Simulation summary

trigonal AlGeO₃ (space group P-31m), for T = 600 K by r²SCAN -> frequency ω at which the normalized cumulative κL reaches 50% 80 1/cm, frequency ω at which the normalized cumulative κL reaches 90% 238 1/cm
cubic Ir₂TiMg (space group Fm-3m), for T = 600 K by r²SCAN -> frequency ω at which the normalized cumulative κL reaches 50% 79 1/cm, frequency ω at which the normalized cumulative κL reaches 90% 133 1/cm
cubic ReCs₂Cl₆ (space group Fm-3m), for T = 300 K by r2SCAN+rVV10 -> frequency ω at which the normalized cumulative κL reaches 50% 28 1/cm, frequency ω at which the normalized cumulative κL reaches 90% 51 1/cm
KGe3As3 (space group Pnma), at 300 K by r2SCAN+rVV10 -> frequency ω at which the normalized cumulative κL reaches 50% 45 1/cm, frequency ω at which the normalized cumulative κL reaches 90% 109 1/cm